{"compound": "orthorhombic Li₅AgH₄At₂", "space_group": "C222", "method": "optB86b-vdW", "formation energy [eV per atom]": -0.49}
{"compound": "tetragonal La₃Ga₂", "space_group": "I4/mmm", "system": "in the La₃Cd₂ lattice", "method": "GGA-PBEsol", "remark": "without LO-TO splitting", "highest zone-center phonon [cm⁻¹]": 111}
{"compound": "tetragonal NaLiAg₂HfS₄", "space_group": "P-42m", "method": "r²SCAN+D3(BJ)", "static dielectric constant": 6.2}
{"compound": "orthorhombic InCu₂Bi", "space_group": "Pmmn", "method": "GGA-PBEsol", "density [g/cm³]": 9.637, "mean distance to the nearest neighbour [Å]": 2.594, "lattice constant a [Å]": 4.245, "lattice constant b [Å]": 5.025, "lattice constant c [Å]": 7.285, "mean distance from the Cu site to its 8 nearest neighbours [Å]": 2.686}